DFT results

BLYP gives Co₄CuIn₃ (space group P3m1) a total magnetic moment per atom of 0.7 μB per atom.
DFT-PBEsol predicts that MgMnF₆ (space group Fm3̄m) (↑↓↑↓ spin order) has a total magnetic moment per atom of 0.0 μB per atom.
hybrid DFT (HSE06) gives InFeGaF6 (space group C2) (spins up-up-down-down) a total magnetic moment per atom of 0.0 μB per atom.
DFT-PBEsol predicts that EuPd₅ (space group P6/mmm) (+1% equibiaxial strain in (0001)) has a total magnetic moment per atom of 1.1 μB per atom.
optPBE-vdW predicts that Na₂ScTiO₄ (space group P2/m) has a total magnetic moment per atom of 0.1 μB per atom.
optPBE-vdW gives PtRuF6 (space group P312) a total magnetic moment per atom of 0.0 μB per atom.
DFT (LDA) gives TiCuAgF₈ (space group P3m1) (16 GPa) (remark: doubtful) a total magnetic moment per atom of 0.0 μB per atom.
DFT (r2SCAN) gives Eu2Zn7Al (space group P-4m2) a total magnetic moment per atom of 1.4 μB per atom.
DFT (r2SCAN) gives Mn₄WIn₃ (space group P4/mmm) a total magnetic moment per atom of 1.5 μB per atom.
DFT (LDA) predicts that IrCo8 (space group I4/mmm) (at 16 GPa) has a total magnetic moment per atom of 1.0 μB per atom.
DFT-PBEsol predicts that CuTaVO₆ (space group P1) (remark: not the ground state) has a total magnetic moment per atom of 0.1 μB per atom.
Measurements on FeCo2Ga (Fm-3m) find a saturation moment per atom of 1.3 μB (low temperature compared to Tc, SQUID magnetometry). SCAN gives Heusler FeCo₂Ga a total magnetic moment per atom of 1.3 μB per atom.
DFT (r2SCAN) predicts that CoNi₃Cu₂ (space group P3m1) (+2.4% [112̄0] uniaxial strain) has a total magnetic moment per atom of 0.6 μB per atom.
v2-sregTM gives MgMnRu₂ (space group R3̄m) a total magnetic moment per atom of 0.0 μB per atom.
HSE03 predicts that ordered GdTa₀.₅Nb₀.₅O₄ (space group P2) has a total magnetic moment per atom of 1.2 μB per atom.
DFT (r2SCAN) gives MnMoF₆ (space group P6₃/mmc) a total magnetic moment per atom of 0.9 μB per atom.